Computed values

PET-OMAD-S (machine-learned potential) gives Ti3Nb3Al2C4 in P3m1 a Voigt–Reuss–Hill shear modulus of 117.2 GPa, a Hill-averaged Young's modulus of 285.5 GPa, a single-crystal elastic constant C11 of 316.6 GPa, a single-crystal elastic constant C12 of 86.68 GPa, a single-crystal elastic constant C13 of 104.2 GPa and a single-crystal elastic constant C33 of 298.8 GPa.
MACE-MPA-0 (machine-learned potential) gives tetragonal Sr₂ZrNbO₆ in P4/mmm a Voigt–Reuss–Hill shear modulus of 77.59 GPa, a Hill-averaged Young's modulus of 200.2 GPa, a single-crystal elastic constant C11 of 316.4 GPa, a single-crystal elastic constant C12 of 81.02 GPa, a single-crystal elastic constant C13 of 81.97 GPa and a single-crystal elastic constant C33 of 306.5 GPa.
As measured, CdTe (F-43m) has a shear modulus of 14 GPa (polycrystal, 298 K), a Young's modulus of 37 GPa (zincblende), a C11 of 56.2 GPa (zinc blende, 77 K), a C12 of 36.5 GPa (cubic, single crystal, 300 K, ultrasonic or resonance frequency) and a C44 of 19.6 GPa (zincblende, 77 K). r2SCAN gives zinc blende cadmium telluride a Voigt–Reuss–Hill shear modulus of 14.06 GPa, a Hill-averaged Young's modulus of 37.79 GPa, a single-crystal elastic constant C11 of 51.56 GPa, a single-crystal elastic constant C12 of 34.53 GPa and a single-crystal elastic constant C44 of 19.69 GPa.
In experiments on TiO2 (phase not stated), the Young's modulus is 282 GPa. In experiments on TiO2 (rutile, P42/mnm), the shear modulus is 115 GPa. PBE predicts that cubic titania in Fm3̄m has a Voigt–Reuss–Hill shear modulus of 82.27 GPa, a Hill-averaged Young's modulus of 222.2 GPa, a single-crystal elastic constant C11 of 590.4 GPa and a single-crystal elastic constant C44 of 28.65 GPa.
PBEsol+D3(BJ) gives trigonal Cd₂HgSe₃ in P3m1 a Voigt–Reuss–Hill shear modulus of 11.99 GPa, a Hill-averaged Young's modulus of 33.82 GPa, a single-crystal elastic constant C11 of 87.68 GPa, a single-crystal elastic constant C12 of 57.12 GPa, a single-crystal elastic constant C13 of 49.39 GPa and a single-crystal elastic constant C33 of 83.93 GPa.
PBE+U+D3(BJ) gives trigonal Cu₂InAlO₄ in P3̄m1 a Voigt–Reuss–Hill shear modulus of 41.46 GPa, a Hill-averaged Young's modulus of 113.1 GPa, a single-crystal elastic constant C11 of 193.6 GPa, a single-crystal elastic constant C12 of 81.27 GPa and a single-crystal elastic constant C13 of 87.99 GPa.
EAM (force field) predicts that trigonal CoPtCu in P3m1 has a Voigt–Reuss–Hill shear modulus of 50.06 GPa, a Hill-averaged Young's modulus of 136.7 GPa, a single-crystal elastic constant C11 of 265.9 GPa, a single-crystal elastic constant C12 of 144.3 GPa, a single-crystal elastic constant C13 of 112.2 GPa and a single-crystal elastic constant C33 of 258.4 GPa.
PET-OMAD-S (machine-learned potential) predicts that orthorhombic TaNb₂CN₂ in Immm has a Voigt–Reuss–Hill shear modulus of 152.7 GPa and a Hill-averaged Young's modulus of 390.0 GPa.
PBE predicts that tetragonal CaTiO₂Te in P4/mmm has a Voigt–Reuss–Hill shear modulus of 47.80 GPa, a Hill-averaged Young's modulus of 121.5 GPa, a single-crystal elastic constant C11 of 224.6 GPa, a single-crystal elastic constant C12 of 112.1 GPa and a single-crystal elastic constant C13 of 20.39 GPa.
PET-OMat-S (machine-learned potential) predicts that RuRhNi in I4mm has a Voigt–Reuss–Hill shear modulus of 130.6 GPa, a Hill-averaged Young's modulus of 332.1 GPa, a single-crystal elastic constant C11 of 448.0 GPa, a single-crystal elastic constant C12 of 114.9 GPa, a single-crystal elastic constant C13 of 184.3 GPa and a single-crystal elastic constant C33 of 318.3 GPa.
PET-OMAD-S (machine-learned potential) gives trigonal In₄Ga₂AsSb₅ in P3m1 a Voigt–Reuss–Hill shear modulus of 21.31 GPa, a Hill-averaged Young's modulus of 55.11 GPa, a single-crystal elastic constant C11 of 72.50 GPa, a single-crystal elastic constant C12 of 32.35 GPa, a single-crystal elastic constant C13 of 25.05 GPa and a single-crystal elastic constant C33 of 90.38 GPa.
PBE+D3(BJ) gives tetragonal CdHgTe₂ in P4̄m2 a Voigt–Reuss–Hill shear modulus of 11.83 GPa, a Hill-averaged Young's modulus of 32.29 GPa, a single-crystal elastic constant C11 of 59.67 GPa, a single-crystal elastic constant C12 of 24.56 GPa, a single-crystal elastic constant C13 of 35.13 GPa and a single-crystal elastic constant C33 of 48.10 GPa.
PBE predicts that SnGe in P63mc has a Voigt–Reuss–Hill shear modulus of 28.71 GPa, a Hill-averaged Young's modulus of 71.26 GPa, a single-crystal elastic constant C11 of 87.46 GPa, a single-crystal elastic constant C12 of 28.79 GPa, a single-crystal elastic constant C13 of 19.42 GPa and a single-crystal elastic constant C33 of 102.7 GPa.
MACE-MPA-0+D3(BJ) (machine-learned potential) gives rhombohedral MgCdZn₃S₅ in R3m a Voigt–Reuss–Hill shear modulus of 22.11 GPa, a Hill-averaged Young's modulus of 59.92 GPa, a single-crystal elastic constant C11 of 107.2 GPa, a single-crystal elastic constant C12 of 51.42 GPa, a single-crystal elastic constant C13 of 44.84 GPa and a single-crystal elastic constant C33 of 124.3 GPa.
PET-MAD-S 1.6+D3(BJ) (machine-learned potential) predicts that monoclinic PbMg₅S₃Se₃ in Cm has a Voigt–Reuss–Hill shear modulus of 11.28 GPa, a Hill-averaged Young's modulus of 31.38 GPa, an isotropic Poisson ratio (VRH) of 0.391, a longitudinal sound velocity vl (polycrystalline) of 4.204 km/s, a transverse acoustic velocity vT in polycrystalline form of 1.781 km/s and a θD from the mean sound velocity of 203.0 K.
PET-MAD-S 1.6 (machine-learned potential) predicts that trigonal Al₃P₂Sb in P3m1 has a Voigt–Reuss–Hill shear modulus of 36.55 GPa, a Hill-averaged Young's modulus of 92.88 GPa, a single-crystal elastic constant C11 of 118.1 GPa, a single-crystal elastic constant C12 of 42.12 GPa, a single-crystal elastic constant C13 of 36.64 GPa and a single-crystal elastic constant C33 of 141.8 GPa.